Simulation summary

rhombohedral MoVF₆ in R-3, No. 148 by PBEsol -> elastic tensor component C44 47.70 GPa, max. atomic spin moment m_s 1.852 μ_B, Poisson's ratio ν_H in the Hill approximation 0.124, v_L (polycrystal) 3.901 km/s, transverse wave speed c_T in a polycrystalline solid 2.556 km/s, Debye temperature (elastic) 351.7 K
tetragonal PtLaZn in P4/nmm, No. 129 by MACE-MPA-0 (machine-learned potential) -> elastic tensor component C44 28.93 GPa, Poisson's ratio ν_H in the Hill approximation 0.386, v_L (polycrystal) 3.146 km/s, transverse wave speed c_T in a polycrystalline solid 1.354 km/s, Debye temperature (elastic) 162.5 K
trigonal BeBaAsH in P3m1, No. 156 by MACE-MPA-0 (machine-learned potential) -> elastic tensor component C44 45.99 GPa, Poisson's ratio ν_H in the Hill approximation 0.220, v_L (polycrystal) 4.734 km/s, transverse wave speed c_T in a polycrystalline solid 2.836 km/s, Debye temperature (elastic) 351.3 K
tetragonal AgPt₂Ta in I4/mmm, No. 139 by PET-OMat-S (machine-learned potential) -> elastic tensor component C44 99.94 GPa, Poisson's ratio ν_H in the Hill approximation 0.341, v_L (polycrystal) 4.279 km/s, transverse wave speed c_T in a polycrystalline solid 2.102 km/s, Debye temperature (elastic) 277.6 K
trigonal In₂Ga₄PSb₅ in P3m1, No. 156 by MACE-MPA-0 (machine-learned potential) -> elastic tensor component C44 18.93 GPa, Poisson's ratio ν_H in the Hill approximation 0.297, empirically estimated Vickers hardness 3.317 GPa, v_L (polycrystal) 3.804 km/s, transverse wave speed c_T in a polycrystalline solid 2.046 km/s, Debye temperature (elastic) 218.2 K
rhombohedral ordered Hg₀.₆Zn₀.₄S in R3m, No. 160 by PET-MAD-S 1.6 (machine-learned potential) -> elastic tensor component C44 16.97 GPa, Poisson's ratio ν_H in the Hill approximation 0.360, v_L (polycrystal) 3.691 km/s, transverse wave speed c_T in a polycrystalline solid 1.728 km/s, Debye temperature (elastic) 202.7 K
hexagonal CuAgCa₂As₂ in P-6m2, No. 187 by PBEsol -> elastic tensor component C44 33.15 GPa, Poisson's ratio ν_H in the Hill approximation 0.253, v_L (polycrystal) 4.631 km/s, transverse wave speed c_T in a polycrystalline solid 2.663 km/s, Debye temperature (elastic) 321.5 K
tetragonal AuAg₉ in P4/mmm, No. 123 by PET-OMat-S (machine-learned potential) -> elastic tensor component C44 33.87 GPa, Poisson's ratio ν_H in the Hill approximation 0.390, v_L (polycrystal) 3.327 km/s, transverse wave speed c_T in a polycrystalline solid 1.411 km/s, Debye temperature (elastic) 181.7 K
BaRh2Sb in R-3m by MACE-MPA-0 (machine-learned potential) -> elastic tensor component C44 23.35 GPa, Poisson's ratio ν_H in the Hill approximation 0.290, v_L (polycrystal) 3.744 km/s, transverse wave speed c_T in a polycrystalline solid 2.035 km/s, Debye temperature (elastic) 229.1 K
rhombohedral PbSc₂Sb in R-3m, No. 166 by MACE-MPA-0 (machine-learned potential) -> elastic tensor component C44 41.07 GPa, Poisson's ratio ν_H in the Hill approximation 0.328, v_L (polycrystal) 3.617 km/s, transverse wave speed c_T in a polycrystalline solid 1.829 km/s, Debye temperature (elastic) 206.0 K
hexagonal PdZr₆Si₂ in P-62m, No. 189 by PET-MAD-S 1.6 (machine-learned potential) -> elastic tensor component C44 64.08 GPa, Poisson's ratio ν_H in the Hill approximation 0.302, v_L (polycrystal) 5.211 km/s, transverse wave speed c_T in a polycrystalline solid 2.777 km/s, Debye temperature (elastic) 340.1 K
trigonal AlGaInN₃ in P3m1, No. 156 by PET-MAD-S 1.6+D3(BJ) (machine-learned potential) -> elastic tensor component C44 70.34 GPa, Poisson's ratio ν_H in the Hill approximation 0.290, empirically estimated Vickers hardness 13.25 GPa, v_L (polycrystal) 7.204 km/s, transverse wave speed c_T in a polycrystalline solid 3.918 km/s, Debye temperature (elastic) 564.0 K
Cu2ScAlS4 in I-42m by PET-OMat-S (machine-learned potential) -> elastic tensor component C44 26.58 GPa, Poisson's ratio ν_H in the Hill approximation 0.371
tetragonal Al₄Ti₂Sc in I4/mmm, No. 139 by PET-OMAD-S (machine-learned potential) -> elastic tensor component C44 60.05 GPa, Poisson's ratio ν_H in the Hill approximation 0.242, v_L (polycrystal) 6.920 km/s, transverse wave speed c_T in a polycrystalline solid 4.038 km/s, Debye temperature (elastic) 517.1 K
tetragonal GaK₂F₅ in P4/mmm, No. 123 by PET-MAD-S 1.6 (machine-learned potential) -> elastic tensor component C44 9.93 GPa, Poisson's ratio ν_H in the Hill approximation 0.294, v_L (polycrystal) 3.944 km/s, transverse wave speed c_T in a polycrystalline solid 2.129 km/s, Debye temperature (elastic) 276.4 K
rhombohedral PdTi₂N in R-3m, No. 166 by PET-OMat-S (machine-learned potential) -> elastic tensor component C44 58.40 GPa, Poisson's ratio ν_H in the Hill approximation 0.297, v_L (polycrystal) 6.393 km/s, transverse wave speed c_T in a polycrystalline solid 3.437 km/s, Debye temperature (elastic) 487.3 K
tetragonal Pd₃V₂ in I4/mmm, No. 139 by PET-OMat-S (machine-learned potential) -> elastic tensor component C44 94.80 GPa, Poisson's ratio ν_H in the Hill approximation 0.308, v_L (polycrystal) 5.381 km/s, transverse wave speed c_T in a polycrystalline solid 2.832 km/s, Debye temperature (elastic) 387.5 K
trigonal Al₂GaPN₂ in P3m1, No. 156 by PET-OMAD-S (machine-learned potential) -> elastic tensor component C44 62.57 GPa, Poisson's ratio ν_H in the Hill approximation 0.289, empirically estimated Vickers hardness 9.754 GPa, v_L (polycrystal) 7.653 km/s, transverse wave speed c_T in a polycrystalline solid 4.168 km/s, Debye temperature (elastic) 580.0 K
trigonal Ti₃TeO₅ in P31m, No. 157 by SevenNet-0+D3(BJ) (machine-learned potential) -> elastic tensor component C44 1.32 GPa, Poisson's ratio ν_H in the Hill approximation 0.327
rhombohedral SrRaBr₄ in R-3m, No. 166 by PET-MAD-S 1.6+D3(BJ) (machine-learned potential) -> elastic tensor component C44 11.50 GPa, Poisson's ratio ν_H in the Hill approximation 0.378, v_L (polycrystal) 2.837 km/s, transverse wave speed c_T in a polycrystalline solid 1.258 km/s, Debye temperature (elastic) 127.1 K
rhombohedral Zn₄SSe₂Te in R3m, No. 160 by PET-OMat-S (machine-learned potential) -> elastic tensor component C44 22.91 GPa, Poisson's ratio ν_H in the Hill approximation 0.288, v_L (polycrystal) 4.225 km/s, transverse wave speed c_T in a polycrystalline solid 2.304 km/s, Debye temperature (elastic) 264.6 K
hexagonal RuYP in P-62m, No. 189 by PET-OMat-S (machine-learned potential) -> elastic tensor component C44 92.35 GPa, Poisson's ratio ν_H in the Hill approximation 0.267, v_L (polycrystal) 5.732 km/s, transverse wave speed c_T in a polycrystalline solid 3.231 km/s, Debye temperature (elastic) 415.9 K
rhombohedral GaZn₃ScO₆ in R3m, No. 160 by PET-MAD-S 1.6+D3(BJ) (machine-learned potential) -> elastic tensor component C44 45.52 GPa, Poisson's ratio ν_H in the Hill approximation 0.350, v_L (polycrystal) 6.737 km/s, transverse wave speed c_T in a polycrystalline solid 3.233 km/s, Debye temperature (elastic) 481.2 K
cubic GaPdTiLi in F-43m, No. 216 by BEEF-vdW -> elastic tensor component C44 99.68 GPa, Poisson's ratio ν_H in the Hill approximation 0.281, v_L (polycrystal) 5.336 km/s, transverse wave speed c_T in a polycrystalline solid 2.944 km/s, Debye temperature (elastic) 399.6 K
tetragonal Ru₂MnTi in P4/mmm, No. 123 by MACE-MPA-0 (machine-learned potential) -> elastic tensor component C44 115.2 GPa, Poisson's ratio ν_H in the Hill approximation 0.289, v_L (polycrystal) 6.574 km/s, transverse wave speed c_T in a polycrystalline solid 3.579 km/s, Debye temperature (elastic) 492.7 K
In5Ga2As7 in R3m by PBEsol -> elastic tensor component C44 25.58 GPa, Poisson's ratio ν_H in the Hill approximation 0.288, empirically estimated Vickers hardness 4.335 GPa, v_L (polycrystal) 4.180 km/s, transverse wave speed c_T in a polycrystalline solid 2.282 km/s, Debye temperature (elastic) 253.7 K
tetragonal ordered In₀.₇₅Ga₀.₂₅Sb in I-42m, No. 121 by PBEsol -> elastic tensor component C44 29.64 GPa, Poisson's ratio ν_H in the Hill approximation 0.282, empirically estimated Vickers hardness 3.441 GPa, v_L (polycrystal) 3.640 km/s, transverse wave speed c_T in a polycrystalline solid 2.005 km/s, Debye temperature (elastic) 207.4 K
rhombohedral PbB₂SiO₆ in R-3, No. 148 by MACE-MPA-0 (machine-learned potential) -> elastic tensor component C44 43.89 GPa, Poisson's ratio ν_H in the Hill approximation 0.301, v_L (polycrystal) 6.462 km/s, transverse wave speed c_T in a polycrystalline solid 3.450 km/s, Debye temperature (elastic) 522.1 K
tetragonal B₂NP in P-4m2, No. 115 by PET-OMat-S (machine-learned potential) -> elastic tensor component C44 212.3 GPa, Poisson's ratio ν_H in the Hill approximation 0.159, empirically estimated Vickers hardness 29.36 GPa, v_L (polycrystal) 12.24 km/s, transverse wave speed c_T in a polycrystalline solid 7.793 km/s, Debye temperature (elastic) 1243 K
tetragonal CuNb in P4/mmm, No. 123 by PET-OMat-S (machine-learned potential) -> elastic tensor component C44 80.36 GPa, Poisson's ratio ν_H in the Hill approximation 0.365, v_L (polycrystal) 4.740 km/s, transverse wave speed c_T in a polycrystalline solid 2.184 km/s, Debye temperature (elastic) 295.9 K
tetragonal Mg₄CdSSe₄ in I-4m2, No. 119 by PET-OMAD-S (machine-learned potential) -> elastic tensor component C44 19.07 GPa, Poisson's ratio ν_H in the Hill approximation 0.373, v_L (polycrystal) 4.293 km/s, transverse wave speed c_T in a polycrystalline solid 1.934 km/s, Debye temperature (elastic) 219.9 K
tetragonal ordered Na₀.₅Rb₀.₅Au in P4/mmm, No. 123 by PET-OMAD-S (machine-learned potential) -> elastic tensor component C44 13.37 GPa, Poisson's ratio ν_H in the Hill approximation 0.310